Calculations on V_O–2H complex near the interface of m-HfO₂(001) on a-SiO₂ (depth in a-SiO₂ = 2.0 Å, relative to interface 1) with r2SCAN (remark: one site in one model; not checked against measurements) yield a passivation reaction energy (negative if exothermic) exchanging atoms with H2 molecules (Fermi level at mid-gap of monoclinic HfO2) of -0.20 eV.